Simulation summary

When I [Immm, No. 71] is calculated with r²SCAN+rVV10, the formation energy from the elements is 0.1 eV per atom.